Calculated properties

Q: What does r²SCAN on an unrelaxed geometry taken from a crystal give for gaseous Fe3(CO)9S2 (from the crystal with space group P-1, 2 formula units per primitive cell)?
A: The ΔE(S = 0 → S = 7) is 1583 kJ mol⁻¹.